Calculated properties

crystal & system & method & mean separation of the defect's sulfur atom from 2 neighbouring carbon atoms [Å] \\
\hline
4H-carborundum & S atom occupying a Si lattice site (S$_{Si}$), polytype 4H, defect charge -2, local symmetry C1 & PBEsol at r²SCAN's lattice & 1.895 \\